First-principles data

Compound, Case, Functional, Remark, Result
gas-phase dissociation P(NH2)(OtBu)2⁻ (in loosely held pieces) → P(NH2)(OtBu) + OtBu⁻, -, ωB97M-V//ωB97X-D3(BJ), not checked against measurements; the ion is at best metastable, ΔE of dissociation at 0 K 1.89 eV
F-43m InAs host with phosphorus incorporated at 3.12% of the arsenic lattice positions (5.6×10²⁰ cm⁻³), "periodic array of neutral dopants, at the undoped r2SCAN+rVV10 lattice, site symmetry -43m", r2SCAN, not checked against measurements, interatomic distance from P averaged over its first nearest neighbors (1NN) 2.571 Å; displacement Δr of P relative to the host lattice site 0.00 Å; mean nearest-neighbour distance at the substitution site in the pristine host 2.634 Å